Simulation summary

According to DFT-PBE, MoNbSe2Te2 (P2/m) has a mean distance from the Mo site to its 6 nearest neighbours of 2.637 Å.

At the DFT (r2SCAN) level, a two-dimensional structure of Bi2SeTe2 (-2% in-plane uniaxial strain perpendicular to the shortest lattice vector) shows a hole mass (harmonic mean over directions) of 0.442 m_e.

According to DFT-PBEsol, AgCl6Cs2Y (Fm-3m) (-2% biaxial strain parallel to (001)) has a volume of 28.9 Å³/atom.

At the DFT-PBEsol level, GaInTe3 (P63/mmc) (remark: doubtful) shows an elastic constant C11 of 48.31 GPa, an elastic constant C12 of 61.83 GPa, an elastic constant C13 of 25.61 GPa, an elastic constant C33 of 85.99 GPa and an elastic constant C44 of 12.09 GPa.

According to DFT (LDA), Li2NbSe2 (P-4m2) has a density of states within about 0.2 eV of the Fermi level of 1.058 states/eV per atom.

At the PET-MAD-S 1.6 (machine-learned potential) level, Au4BiIn (R3) (remark: without LO-TO splitting) shows a highest zone-center phonon frequency of 164 cm-1.

According to DFT-PBE, O6Pb2TiV (P4/mmm) has a formation energy of -2.03 eV/atom.

At the DFT-PBEsol level, In3O6Sc (R3) (-2.25% biaxial strain parallel to (0001)) shows a volume of 12.2 Å³/atom.